Computed values

a-Ge46S54 (at.%); r2SCAN+rVV10 (remark: a learned potential made the glass); harmonic specific heat at 500 K: 0.474 J/g·K; harmonic specific heat at 600 K: 0.479 J/g·K
amorphous Zr44La22Si20Hf14 oxide; r2SCAN+rVV10 (remark: a learned potential made the glass); harmonic specific heat at 500 K: 0.482 J/g·K; harmonic specific heat at 600 K: 0.499 J/g·K
a-(ZrO2)0.663(La2O3)0.143(HfO2)0.194; r2SCAN+rVV10 (remark: a learned potential made the glass); harmonic specific heat at 100 K: 0.161 J/g·K; harmonic specific heat at 150 K: 0.242 J/g·K; harmonic specific heat at 200 K: 0.303 J/g·K; harmonic specific heat at 250 K: 0.347 J/g·K; harmonic specific heat at room temperature: 0.379 J/g·K; harmonic specific heat at 400 K: 0.417 J/g·K
a-Ge20Sb22Se43S15 (at.%); r2SCAN+rVV10 (remark: a learned potential made the glass); harmonic specific heat at 100 K: 0.214 J/g·K; harmonic specific heat at 150 K: 0.256 J/g·K; harmonic specific heat at 200 K: 0.276 J/g·K; harmonic specific heat at 250 K: 0.288 J/g·K; harmonic specific heat at room temperature: 0.294 J/g·K; harmonic specific heat at 400 K: 0.302 J/g·K